Calculated properties

Crystal  Symmetry  Case  Method  Remark  Result
Mo  Im-3m  cleavage through a sheet of Nb on Mo sites in the (100) plane, 2.52 Nb per nm² or 1 per 4 primitive cells of the plane, neutral cell, cut between atomic planes 1.58 Å apart, with Nb in the crystal before cleaving  DFT (r2SCAN)  may be of another magnetic state; r2SCAN probably overstates the clean faces' magnetism  net Bader charge of niobium 0.66 e; minimum Nb-Mo distance 2.747 Å; out-of-plane expansion at the sheet 0.03 Å
Pt (platinum)  Fm-3m  niobium on a platinum site at a coherent twin boundary (CTB) on (111)  DFT (r2SCAN)  -  Bader charge of Nb at the site nearest the fault plane 1.77 e; dNN(Nb), site closest to fault plane 2.754 Å; niobium Bader net charge away from the fault (bulk-like site) 1.78 e; dNN(Nb) far from the fault 2.749 Å; relaxation volume far from the fault 1.5 Å3
TaB2 (tantalum diboride)  P6/mmm  vacancy-assisted niobium migration, replacing tantalum, with a tantalum-site vacancy as its partner  DFT (r2SCAN)  -  QTAIM charge of Nb in the ground-state configuration 1.39 e; magnetic moment of Nb in the lowest-energy state 0 μB; relaxation volume Ω_rel of the lowest-energy state -4.0 Å3; closest Nb-B contact in the lowest-energy structure 2.44 Å; closest Nb-Ta contact in the lowest-energy structure 3.09 Å
TaC  Fm-3m  Nb migration by the interstitial mechanism  DFT (r2SCAN)  -  QTAIM charge of Nb in the ground-state configuration 0.99 e; magnetic moment of Nb in the lowest-energy state 0 μB; relaxation volume Ω_rel of the lowest-energy state 28.5 Å3; closest Nb-C contact in the lowest-energy structure 2.02 Å; closest Nb-Ta contact in the lowest-energy structure 2.25 Å
pristine tungsten (110) substrate  -  Nb atom (in Cl2Nb; bonded to 2 Cl, and to 4 W of the surface) of reacted NbCl5 (split into Cl2Nb (on W) and 3 × Cl (on W)), surface coverage 0.88 nm⁻²  r2SCAN on r2SCAN+rVV10 geometries  other products may be lower  ground-state Bader charge of Nb 1.02 e; Bader charge on Nb in the core-hole state, including the charge of the hole 0.57 e; increase in the adsorbate's Bader electron population with the core hole (an overestimate of the charge transfer) 1.37
TiAl3 (titanium trialuminide)  I4/mmm  niobium incorporated on the aluminum sublattice, energetically preferred site among the inequivalent ones  DFT (r2SCAN)  -  net Bader charge of niobium -0.25 e; local magnetic moment on Nb 0 μB; relaxation volume 3.6 Å3; minimum Nb-Ti distance 2.77 Å; minimum Nb-Al distance 2.87 Å
HfN (hafnium nitride)  Fm-3m  niobium hopping between interstitial positions  DFT (r2SCAN)  -  Bader charge on Nb at the saddle point 0.82 e; m_Nb at the TS 0 μB; relaxation volume at the saddle point 28.2 Å3; minimum Nb-N distance at the transition state 1.90 Å; minimum Nb-Hf distance at the transition state 2.35 Å
amorphous ZrB2 with one added Nb atom  -  atom relaxed after insertion at the largest voids, unweighted mean over sites  DFT (r2SCAN)  a learned potential made the glass  Nb Bader charge at the local minimum 0.86 e; Bader volume of Nb at its equilibrium site 15.0 Å3; magnetic moment of Nb at rest 0 μB; shortest Nb–X distance (X = any atom), relaxed geometry 2.26 Å